First-principles data

gas-phase reaction Ge(acac)2 → Ge(acac) + acac, acac: acetylacetonato by a collision-limit estimate on ωB97M-V//PBE0-D3(BJ) (remark: not checked against measurements) → log10 of an upper bound on the high-pressure rate constant in s⁻¹ at 200 °C -18.1, log10 of an upper bound on the high-pressure rate constant in s⁻¹ at 300 °C -11.3, log10 of an upper bound on the high-pressure rate constant in s⁻¹ at 400 °C -6.6
the gas-phase dissociative electron attachment e⁻ + nHexNH2 → CH3CH2CH2CH2CH2CH2NH + H⁻, parent molecule: hexylamine by r2SCAN-D4//ωB97X-D3(BJ) (remark: not checked against measurements) → thermochemical onset at 0 K 3.32 eV
gas-phase electron-impact dissociative ionization SH + e⁻ → H⁺ + S + 2e⁻ by PBE0-D3(BJ)//ωB97X-D3(BJ) (remark: not checked against measurements) → thermochemical onset at 0 K 17.24 eV
MgO (space group Fm-3m), Cd on Mg's site, neutral by r2SCAN → Cd off-site displacement Δr 0.00 angstrom
β-ZrF4(100), reaction Zr(acac)2* + F* + Hacac(g) → Zr(acac)3* + HF(g) at a top Zr atom (originally bonded to 6 F), 1.54 nm² cell by rev-vdW-DF2//r2SCAN+rVV10 (remark: not checked against measurements; a state may be metastable; crowded by its periodic images) → reaction energy of the ligand uptake step 0.48 eV
gas-phase dissociative electron attachment e⁻ + InH3(NMe3) → InH3⁻ + NMe3 by r2SCAN-D4//ωB97X-D3(BJ) (remark: not checked against measurements) → thermochemical onset at 0 K 0.27 eV
pristine NiAl(110), C atom (in C5MoO5; bonded to O and Mo; one of 5 alike) of reacted Mo(CO)6 (split into C5MoO5 (on Al and Ni) and CO (on Ni)), adsorbate coverage of 1.08 per nm² by PBEsol ΔSCF on r2SCAN+rVV10 geometries (remark: not checked against measurements; other products may be lower) → chemical shift ΔE_b of the C 1s photoelectron line after adding the work function of the surface without adsorbates, taking C attached to O and Mo in gas-phase Mo hexacarbonyl as zero -2.43 eV
elementary step CH3C(O)CHC(CH2)O* + O* → CH2C(O)CHC(CH2)O* + OH* on Ru(10-11) by r2SCAN+rVV10//rev-vdW-DF2 (remark: not checked against measurements) → ΔE_rxn (species adsorbed separately) -0.04 eV
gas-phase dissociative electron attachment e⁻ + TaCl(OEt) → Ta(OEt)⁻ + Cl by B2GP-PLYP-D3(BJ)//ωB97X-D3(BJ) (remark: not checked against measurements; a ground state's spin is unsure) → thermochemical onset at 0 K 5.23 eV
elementary step CCCCC* → CCC* + C2* on Ni-terminated δ-phase Ni2Si(100) (b < a < c setting) by harmonic transition-state theory on optB88-vdW//rev-vdW-DF2 (remark: the same calculation in rev-vdW-DF2 missed its lab check on barriers; the surface itself rearranges) → log10(k_f/s⁻¹) at 200 °C -5.3, log10(k_f/s⁻¹) at 300 °C -2.3, log10(k_f/s⁻¹) at 400 °C -0.1, base-10 logarithm of the per-site reverse rate constant in s⁻¹ at 300 °C and unit coverages 2.2
the gas-phase dissociative ionization e⁻ + W(OH)3 → W(OH)2⁺ + OH + 2 e⁻ by r2SCAN-D4//ωB97X-D3(BJ) (remark: not checked against measurements; a ground state's spin is unsure) → thermochemical onset at 0 K 11.23 eV
a-HfO2 on a-SiO2 (model 2), O atom (bonded to 2 Si at 1.62 to 1.63 Å with an angle of 122°; 5.5 Å into the amorphous SiO2 from the interface) in a stack by HSE06 ΔSCF (remark: atoms' shifts narrowly missed their lab check; one small model of the interface; includes this model's interface dipole) → O 1s chemical shift from the average binding energy in the bulk-like region of the amorphous HfO2 1.74 eV